Q: What does r2SCAN+SOC give for trigonal Au2CNV4 (P-3m1, trigonal)?
A: The near-Fermi-level density of states (DOS, window half-width ≈ 0.2 eV) is 0.606 states/eV per atom.

Task: estimate the rev-vdW-DF2 result for monoclinic AsCrS4 (C2/m, monoclinic).
Answer: near-Fermi-level density of states (DOS, window half-width ≈ 0.2 eV) 0.498 states/eV per atom, spin polarisation of the electronic states near the Fermi level 53.52 % and highest spin moment of any atom 2.431 μB

Q: What does rVV10 give for tetragonal IrPdTa6 (I4/mmm, tetragonal)?
A: The near-Fermi-level density of states (DOS, window half-width ≈ 0.2 eV) is 0.910 states/eV per atom.

Q: What does WC give for Hf3WAl2 (P-3m1)?
A: The near-Fermi-level density of states (DOS, window half-width ≈ 0.2 eV) is 0.284 states/eV per atom.

Q: What does AM05 give for rhombohedral CInMo2 (R3m, rhombohedral)?
A: The near-Fermi-level density of states (DOS, window half-width ≈ 0.2 eV) is 0.578 states/eV per atom and the average vF is 4.482 10⁵ m/s.

Q: What does LDA give for orthorhombic Ni2Te (Cmcm, orthorhombic) (+1% biaxial strain parallel to (010))?
A: The near-Fermi-level density of states (DOS, window half-width ≈ 0.2 eV) is 1.158 states/eV per atom, the E_strained − E_unstrained is 1.115 meV atom⁻¹ and the direction-averaged in-plane stress σip (positive for tension) is 1.083 GPa.

Q: What does PBEsol give for rhombohedral F3Pd (R-3c, rhombohedral) (shear strain of +1.8% between the [1-100] and [11-20] directions)?
A: The near-Fermi-level density of states (DOS, window half-width ≈ 0.2 eV) is 0.706 states/eV per atom, the E_strained − E_unstrained is 0.206 meV atom⁻¹ and the τ is 0.281 GPa.

Q: What does PBEsol give for Mo2C (P-3m1)?
A: The near-Fermi-level density of states (DOS, window half-width ≈ 0.2 eV) is 0.472 states/eV per atom, the average vF is 6.392 10⁵ m/s, the polarization-averaged intraband plasma energy is 6.574 eV, the Drude plasma frequency for light polarized in the basal plane is 6.040 eV, the unscreened plasma frequency along c is 7.529 eV and the ρ × λ (directional average) is 7.736 10⁻¹⁶ Ω m².

Task: estimate the PBEsol+SOC result for cubic AgPdTi2 (Fm-3m, cubic) (same cell size and shape as Sc2PdAg).
Answer: near-Fermi-level density of states (DOS, window half-width ≈ 0.2 eV) 1.550 states/eV per atom, highest spin moment of any atom 0.671 μB and maximum absolute local orbital moment 0.002 μB

Task: estimate the r2SCAN+rVV10 result for rhombohedral Ti2W3 (R-3m, rhombohedral) (+3% biaxial strain parallel to (0001)).
Answer: near-Fermi-level density of states (DOS, window half-width ≈ 0.2 eV) 1.092 states/eV per atom

Task: estimate the rev-vdW-DF2 result for tetragonal Cu3GaMg4 (P4/mmm, tetragonal) (same cell size and shape as Mg4Au3Ga) (remark: doubtful).
Answer: near-Fermi-level density of states (DOS, window half-width ≈ 0.2 eV) 0.334 states/eV per atom

Q: What does PBEsol+D3(BJ) give for SnPb2CGe2 (I-4m2) (+1.8% shear strain between [001] and [110])?
A: The near-Fermi-level density of states (DOS, window half-width ≈ 0.2 eV) is 0.276 states/eV per atom.

Task: estimate the r2SCAN+SOC result for PtCoO2 (R-3m) (+0.75% shear strain between [0001] and [11-20]).
Answer: near-Fermi-level density of states (DOS, window half-width ≈ 0.2 eV) 0.113 states/eV per atom, E_strained − E_unstrained 0.155 meV atom⁻¹ and τ 0.647 GPa

Q: What does HISS give for rhombohedral NPtTi2 (R-3m, rhombohedral)?
A: The near-Fermi-level density of states (DOS, window half-width ≈ 0.2 eV) is 0.383 states/eV per atom and the average vF is 5.294 10⁵ m/s.

Q: What does WC give for tetragonal PdTa (P4/mmm, tetragonal)?
A: The near-Fermi-level density of states (DOS, window half-width ≈ 0.2 eV) is 0.745 states/eV per atom, the average vF is 5.181 10⁵ m/s, the Hill shear modulus is 81.22 GPa, the VRH Young's modulus is 218.6 GPa, the C11 is 415.2 GPa and the C12 is 114.9 GPa.

Q: What does HSE06 give for Ti4GaC2Se (P-6m2)?
A: The near-Fermi-level density of states (DOS, window half-width ≈ 0.2 eV) is 0.190 states/eV per atom.